Calculated properties

When a (100) film of Cd2HgTe3 (about 14 Å thick ({11-20} on the underlying hexagonal axes), with Se for the outermost Te) is calculated with hybrid DFT (HSE06), the calculated smallest direct gap is 1.642 eV.